Simulation summary

formula	space group	case	method	cleavage energy [J/m2]
Nb3Se2S4	P1	sheet, 2 layers	PBE+D3(BJ)	0.58